Computed values

| formula | space group | observed | method | result |
|---|---|---|---|---|
| Pb(OH)I | Pnma, no. 62 | density = 6.827 g/cm³ (iodolaurionite, single crystal, 288 K, specific gravity) | r2SCAN | theoretical density 6.59 g cm⁻³; energy above the convex hull of competing phases -33 meV per atom; E_coh per atom 3.36 eV/atom |
| Hg3(SO4)S2 | R3m, no. 160 | - | rev-vdW-DF2 | theoretical density 4.55 g cm⁻³ |
| Pb2(C2O4)Cl2 | C2/m, no. 12 | - | r2SCAN | theoretical density 5.77 g cm⁻³; energy above the convex hull of competing phases 49 meV per atom; E_coh per atom 4.82 eV/atom |
| LiPt2In intermetallic | P4/mmm, no. 123 | - | PBEsol | theoretical density 13.94 g cm⁻³; density of states at the Fermi energy 0.29 per eV per atom |